C-substituted 2H-MoTe2 (P63/mmc, 2.08% of Te replaced, N_C = 5.4×10²⁰ cm⁻³) (bulk layered phase, periodic dopants (q = 0), cell fixed to the undoped r2SCAN+rVV10 lattice) was studied in r2SCAN+rVV10 (remark: not checked against measurements), where its mean linear eigenstrain of the cell equals -0.162 %, its Δc/c upon cell relaxation equals -0.004 %, its in-plane lattice strain (⊥ c) on relaxing the cell equals -0.241 %, its dopant lattice expansion coefficient β = (Δa/a)/N equals -3.00 Å3 and its theoretical bandgap shift caused solely by the dopants' lattice strain equals 0.006 eV.
Within DFT (r2SCAN), InSb (F-43m) with Cd replacing 1.56% of the In atoms (2.3×10²⁰ cm⁻³) (host at its undoped r2SCAN+rVV10 lattice constants, with regularly spaced neutral dopants) (remark: not checked against measurements) is found to have a mean linear eigenstrain of the cell of -0.031 %, a dopant lattice expansion coefficient β = (Δa/a)/N of -1.37 Å3 and a theoretical bandgap shift caused solely by the dopants' lattice strain of 0.006 eV.